Calculated properties

formula; symmetry; case; theory; remark; result
Ni₂AuZn; I4/mmm; -2.25% biaxial strain in (001), no Poisson relaxation; r2SCAN-L; doubtful: the average over energy may be far from the value at the Fermi level itself, and can even change the other way; electronic density of states near the Fermi level (within about 0.2 eV) 0.844 states/eV per atom
Cu₂CrGeSe₄; I4̄2m; at the lattice parameters of Cu₂CrSiSe₄; r2SCAN; -; "electronic density of states near the Fermi level (within about 0.2 eV) 0.233 states/eV per atom; spin polarization near E_F 100 %; largest on-site spin moment 3.784 μB"
AgAl₄; R3̄m; -3.6% strain along [11̄00], no Poisson relaxation; r2SCAN; -; "electronic density of states near the Fermi level (within about 0.2 eV) 0.280 states/eV per atom; ΔE vs. the undeformed cell 11.11 meV per atom; σ (uniaxial, tension positive) -6.650 GPa"
Cd₄Sb₂S; I4/mmm; -; BEEF-vdW; -; electronic density of states near the Fermi level (within about 0.2 eV) 0.463 states/eV per atom
Hg₂SnS₂Te; I4/mmm; -; LDA (VWN); -; electronic density of states near the Fermi level (within about 0.2 eV) 0.296 states/eV per atom
L12 TiIr₃; -; -; MS-B86bl; -; "electronic density of states near the Fermi level (within about 0.2 eV) 0.661 states/eV per atom; average Fermi velocity 4.836 10⁵ m/s"
ZrW₂MoSi₄; C2/m; -; vdW-DF-cx; -; electronic density of states near the Fermi level (within about 0.2 eV) 0.569 states/eV per atom
tetragonal YSi₂; -; -; LDA; -; electronic density of states near the Fermi level (within about 0.2 eV) 0.405 states/eV per atom
NbPd₇; Fm3̄m; under 3 GPa; optB86b-vdW; -; electronic density of states near the Fermi level (within about 0.2 eV) 0.817 states/eV per atom
LaPtGa₃; I4mm; -; r2SCAN; -; electronic density of states near the Fermi level (within about 0.2 eV) 0.428 states/eV per atom
Zr₃CrAl₃Si₂; P6̄2m; -; r2SCAN; -; "electronic density of states near the Fermi level (within about 0.2 eV) 0.524 states/eV per atom; spin polarization near E_F -10.04 %; Voigt–Reuss–Hill shear modulus 78.31 GPa; polycrystalline Young's modulus (Hill) 195.4 GPa; C11 215.9 GPa; C12 81.28 GPa"
HfSc2Zn3; P4/mmm; -; LDA; -; electronic density of states near the Fermi level (within about 0.2 eV) 0.928 states/eV per atom
Au₂AgPd₂Zn₂; C2/m; -; r2SCAN; -; "electronic density of states near the Fermi level (within about 0.2 eV) 0.273 states/eV per atom; Voigt–Reuss–Hill shear modulus 27.49 GPa; polycrystalline Young's modulus (Hill) 77.28 GPa; Poisson's ratio (Voigt–Reuss–Hill average) 0.406; longitudinal sound velocity v_l (polycrystalline) 3.670 km s⁻¹; aggregate shear-wave velocity V_S 1.463 km s⁻¹"
ordered NaSi₀.₇₅Ge₀.₂₅; Pmm2; -; r2SCAN-L; -; electronic density of states near the Fermi level (within about 0.2 eV) 0.272 states/eV per atom
zeta′-Au₅Sn; -; under biaxial strain of -3% in the (0001) plane; r2SCAN+rVV10; doubtful: the k-mesh, or the interpolation on it, may be too coarse; electronic density of states near the Fermi level (within about 0.2 eV) 0.284 states/eV per atom
ScNiBi₂; P4/nmm; -; vdW-DF-cx; -; electronic density of states near the Fermi level (within about 0.2 eV) 0.637 states/eV per atom